First-principles data

DFT (PBE) run on trigonal MoSSeTi in P3m1, uniaxial strain ε = +1.5% along [11-20] finished: DOS within ~0.2 eV of EF = 0.713 states/eV per atom, Fermi velocity averaged over the Fermi surface = 3.716 10⁵ m/s
DFT-LDA run on trigonal Cd3S2Se in P-3m1 finished: DOS within ~0.2 eV of EF = 0.204 states/eV per atom, isotropic shear modulus μ (Hill approximation) = 38.50 GPa, Young's modulus E in the Hill approximation = 100.8 GPa, elastic modulus C11 = 135.7 GPa, elastic modulus C12 = 60.17 GPa, elastic modulus C13 = 68.43 GPa
DFT-LDA run on trigonal Ag2Ga2SSe3 in P3m1 finished: DOS within ~0.2 eV of EF = 0.519 states/eV per atom
r2SCAN meta-GGA run on tetragonal BiNbO6Pb2 in P4/mmm finished: DOS within ~0.2 eV of EF = 0.186 states/eV per atom
DFT (PBE) run on TiIrO4 in Cmmm, +1.5% uniaxial strain along [001], other dimensions held finished: DOS within ~0.2 eV of EF = 0.385 states/eV per atom
DFT (PBE) run on Ag5NiSn2 in Pm finished: DOS within ~0.2 eV of EF = 0.369 states/eV per atom
DFT (PBE) run on orthorhombic N2VW in Amm2 finished: DOS within ~0.2 eV of EF = 0.484 states/eV per atom
r2SCAN meta-GGA run on tetragonal BiCoS3 in P4mm, uniaxial strain ε = +2% along [001] finished: DOS within ~0.2 eV of EF = 0.732 states/eV per atom